[r2SCAN] (010)-oriented NiFe₅ surface [C2/m], 14.6 Å thin film (remark: not the ground state): density of states within about 0.2 eV of the Fermi level = 0.780 states/eV per atom, spin polarisation near the Fermi level = -63.67 %, largest spin moment on one atom = 3.048 μB